formula & space group & functional & result \\
\hline
In$_2$BiSbSe$_4$Te$_2$ & Cm, No. 8 & rVV10 & shear modulus (VRH average) 12.89 GPa; Young's modulus (Voigt–Reuss–Hill average) 34.38 GPa; max. Γ phonon freq. (computed cell) 170.5 cm⁻¹; mixing enthalpy with respect to P3m1 InSbSe$_2$Te and P3m1 InBiSe$_2$Te -0.069 meV per atom; ν$_H$ 0.334 \\
Ba$_4$CaBi$_2$O$_2$ & P4/mmm, No. 123 & HISS+SOC & shear modulus (VRH average) 21.23 GPa; Young's modulus (Voigt–Reuss–Hill average) 54.34 GPa; elastic stiffness constant C$_{11}$ 59.90 GPa; elastic stiffness constant C$_{12}$ 38.44 GPa; elastic stiffness constant C$_{13}$ 22.89 GPa; elastic stiffness constant C$_{33}$ 81.71 GPa \\
Na2BaPtO4 & No. 119 & HSE06 & shear modulus (VRH average) 32.28 GPa; Young's modulus (Voigt–Reuss–Hill average) 83.34 GPa; elastic stiffness constant C$_{11}$ 151.5 GPa; elastic stiffness constant C$_{12}$ 68.36 GPa; elastic stiffness constant C$_{13}$ 28.51 GPa; elastic stiffness constant C$_{33}$ 84.99 GPa \\
AlB2-type yttrium diboride & - & PET-OMAD-S (machine-learned potential) & shear modulus (VRH average) 139.6 GPa; Young's modulus (Voigt–Reuss–Hill average) 321.5 GPa; elastic stiffness constant C$_{11}$ 329.1 GPa; elastic stiffness constant C$_{12}$ 50.50 GPa; elastic stiffness constant C$_{13}$ 78.29 GPa; elastic stiffness constant C$_{33}$ 312.6 GPa \\